First-principles data

crystal, space group, system, method, result
Sn₂SSe₃, P3̄m1, "+2% strain along [11̄00], no Poisson relaxation", PBE+D3(BJ), me* 0.30 m_e
HfNiSn half-Heusler, -, uniaxial [111] strain of -3%, DFT (PBE), wavenumber of the lowest-lying optical phonon at the Brillouin zone centre (negative if imaginary) 167.7 cm-1